[HSE06+D3] YHBrI in P6_3mc, No. 186 (remark: without LO-TO splitting): ω_max(Γ) = 1021 cm^-1
[HSE06] SnGe6C in Cm, No. 8: calculated band-gap energy = 0.0 eV